Computed values

## rock salt calcium monotelluride (Fm-3m, cubic), 0.5 GPa
PW91 results
calculated smallest direct gap: 2.634 eV

## ordered Ge1.5Sn1.5N4 (Pm, monoclinic)
mBJ results
calculated smallest direct gap: 1.857 eV